Relaxed structures from a DFT study of one Kr atom on free-standing monolayer h-BN with a 13-atom hole (the three rings about one B) whose 9 rim atoms each carry one H

They can include metastable forms, forms that only their symmetry keeps from distorting, and reference structures, such as a clean host or a free molecule. Many lattices were held, and may come from another functional. Learned potentials proposed many of the starting structures, and made any amorphous part.

A sheet (41 B, 9 H, 1 Kr and 42 N atoms), relaxed in r2SCAN+rVV10:
93
Lattice="14.9898 8.6544 0 -14.9898 8.6544 0 0 0 14" pbc="T T F"
H -1.249 2.653 6.324
H 1.249 2.659 6.252
N 1.247 3.664 6.312
H -12.24 10.239 6.275
B 3.782 2.183 6.373
N 3.757 3.607 6.403
N -1.247 3.66 6.371
B 0 4.347 6.378
B 2.498 4.333 6.388
N 6.248 3.607 6.547
B -2.496 4.328 6.483
B 5.004 4.333 6.499
N -2.5 5.772 6.53
N 0 5.788 6.469
N 2.502 5.776 6.471
N 4.998 5.772 6.546
B -1.25 6.497 6.531
B 1.251 6.498 6.503
B 3.748 6.493 6.534
N -11.201 7.905 6.517
N -8.74 7.933 6.536
H -12.072 8.41 6.498
B -9.992 8.652 6.498
N -9.99 10.104 6.458
B -8.736 10.821 6.527
H -2.738 1.579 6.634
B -3.775 2.178 6.632
N -6.246 3.605 6.618
N -3.752 3.601 6.554
B -7.495 4.327 6.61
B -5.001 4.33 6.582
B 7.496 4.327 6.635
N -9.98 5.762 6.59
N -7.491 5.768 6.581
N -4.996 5.77 6.573
B -11.23 6.483 6.578
B -8.739 6.489 6.568
B -6.244 6.491 6.579
B -3.746 6.491 6.573
B 6.245 6.492 6.619
N -6.245 7.933 6.584
N -3.748 7.933 6.615
N -1.251 7.937 6.603
N 1.251 7.938 6.579
N 3.748 7.934 6.589
N 6.246 7.934 6.644
B -7.494 8.653 6.563
B -4.997 8.654 6.622
B -2.499 8.654 6.645
B 0 8.653 6.626
B 2.5 8.655 6.608
B 4.997 8.655 6.626
N -7.493 10.097 6.576
N 4.997 10.096 6.647
B -6.246 10.816 6.644
N 6.249 12.257 6.631
B 5 12.978 6.627
N 2.542 14.403 6.631
H 1.669 14.905 6.634
N 7.491 5.768 6.666
B 8.738 6.488 6.746
N 8.74 7.933 6.743
B 7.495 8.653 6.686
N -4.997 10.095 6.668
N -2.5 10.094 6.717
N -0.001 10.095 6.7
N 2.499 10.096 6.656
N 7.494 10.096 6.673
N 9.994 10.102 6.708
B -3.75 10.816 6.731
B 1.25 10.811 6.7
B 3.748 10.818 6.657
B 6.246 10.817 6.651
B 8.739 10.819 6.666
N -6.249 12.256 6.686
N 1.244 12.256 6.743
N 3.749 12.258 6.66
B 2.5 12.983 6.682
N 9.976 5.759 6.817
B 9.992 8.651 6.792
B -1.251 10.809 6.753
N -3.752 12.254 6.802
N -1.246 12.253 6.841
B 0 12.944 6.835
B -5.003 12.976 6.773
B 11.223 6.48 6.91
N 11.195 7.904 6.917
B -2.504 12.979 6.879
H 0.003 14.139 6.907
H 12.066 8.408 6.959
N -2.551 14.396 6.973
H -1.679 14.898 7.025
Kr 0.074 0.116 7.748

A sheet (41 B, 9 H, 1 Kr and 42 N atoms), relaxed in r2SCAN+rVV10:
93
Lattice="14.9898 8.6544 0 -14.9898 8.6544 0 0 0 14" pbc="T T F"
H -1.25 2.655 6.336
H 1.249 2.66 6.267
N 1.246 3.665 6.332
H -12.24 10.237 6.327
B 3.782 2.183 6.425
N 3.756 3.607 6.442
N -1.247 3.662 6.39
B 0 4.348 6.399
B 2.498 4.334 6.419
B -2.497 4.33 6.51
B 5.004 4.333 6.538
N 0 5.789 6.498
N 2.502 5.776 6.504
B 1.251 6.498 6.537
N -9.99 10.104 6.522
B -3.775 2.179 6.648
N -3.752 3.602 6.584
N 6.248 3.608 6.588
B -5.001 4.33 6.631
N -4.997 5.77 6.628
N -2.5 5.773 6.565
N 4.998 5.772 6.583
B -6.245 6.491 6.647
B -3.747 6.492 6.619
B -1.25 6.497 6.565
B 3.748 6.494 6.572
N -11.202 7.905 6.61
N -8.741 7.934 6.618
N -6.245 7.933 6.65
N -1.25 7.937 6.643
N 1.251 7.938 6.619
N 3.749 7.934 6.632
H -12.073 8.41 6.589
B -9.993 8.652 6.579
B -7.494 8.654 6.632
N -7.493 10.097 6.632
H 12.251 10.234 6.629
B -8.737 10.821 6.581
N -6.245 3.606 6.676
B -7.495 4.328 6.683
B 7.496 4.328 6.668
N -9.98 5.762 6.684
N -7.491 5.769 6.661
N 7.491 5.769 6.695
B -11.23 6.484 6.674
B -8.74 6.489 6.655
B 6.245 6.492 6.655
N -3.748 7.933 6.663
N 6.246 7.934 6.685
B -4.997 8.654 6.674
B -2.499 8.654 6.687
B 0 8.653 6.668
B 2.5 8.655 6.654
B 4.997 8.655 6.676
B 7.495 8.653 6.724
N -4.997 10.095 6.71
N 0 10.094 6.746
N 2.499 10.095 6.712
N 4.997 10.096 6.709
N 7.494 10.097 6.723
N 9.994 10.102 6.732
B -6.246 10.816 6.687
B 3.749 10.818 6.724
B 6.246 10.817 6.715
B 8.739 10.82 6.711
N -6.249 12.257 6.716
N 3.749 12.257 6.741
N 6.249 12.257 6.709
B 5 12.979 6.713
N 2.543 14.403 6.726
H 1.669 14.905 6.728
N 9.977 5.76 6.827
B 8.738 6.488 6.766
N 8.74 7.933 6.766
B 9.993 8.651 6.805
N -2.5 10.094 6.755
B -3.749 10.816 6.765
B -1.251 10.809 6.792
B 1.25 10.81 6.756
N -3.751 12.255 6.824
N 1.245 12.255 6.808
B -5.002 12.977 6.793
B 2.501 12.983 6.763
B 11.225 6.481 6.909
N 11.197 7.904 6.911
H 12.069 8.409 6.947
N -1.246 12.253 6.875
B 0 12.943 6.886
B -2.503 12.979 6.896
H 0.002 14.138 6.963
N -2.549 14.398 6.969
H -1.676 14.9 7.018
Kr 0.052 0.116 7.733
